Crystal; Symmetry; System; Functional; Curie temperature by linear response [K]; experimental value
BaFe2O4; I-4; transition: Curie; r²SCAN linear response, Monte Carlo; 996; -
Fe3O4; Imma; transition: Curie; PBE+U linear response, Monte Carlo; 640; Fe3O4 (Fd-3m): Curie temperature = 858 K (bulk)